First-principles data

r2SCANh run on Zn26AuO27 in I4/mmm finished: volumetric mass density = 7.31 g/cm^3, formation energy with respect to competing phases = 139 meV atom⁻¹
DFT (r2SCAN) run on K3NaFe2O8 in C2/c finished: volumetric mass density = 2.91 g/cm^3, formation energy with respect to competing phases = -8 meV atom⁻¹, cohesion energy = 4.10 eV atom⁻¹